formula, symmetry, theory, remark, bulk modulus B0 [GPa]
CaTi2Ir3, P4/mmm, SevenNet-0 (machine-learned potential), -, 142
ScHfS, P4/nmm, DFT (PBEsol), -, 100
PdAuSn4, P4/mmm, DFT (PBEsol), -, 86
Mg2YPd2, I4/mmm, DFT (PBEsol), -, 82
Cd4SnGeO8, C2/m, HSE12, -, 144
NbAu, Cmme, HSE06 hybrid DFT, -, 169
VCr3Se3S3, P1, DFT (PBEsol), not the ground state, 68
BaCa2ZnO4, Cmmm, rigid-ion Morse (force field), -, 103
Cd6SSe4Te, P3m1, PET-MAD-S 1.6 (machine-learned potential), -, 47
VSe4, P4/mcc, DFT (PBEsol), -, 57
Cs2Nb2TeSSe4, P1, r2SCAN meta-GGA, -, 15
Pd2Au3In3, P-62m, PET-OMat-S (machine-learned potential), -, 103
Bi2Sc2AlN5, R3m, PET-OMat-S (machine-learned potential), -, 147
Al3P2Sb, Imm2, r2SCAN meta-GGA, -, 77
Mg2BeCd3Te6, P3m1, PET-OMat-S (machine-learned potential), -, 37
ZnB2SiO6, R-3, DFT (PBEsol), -, 190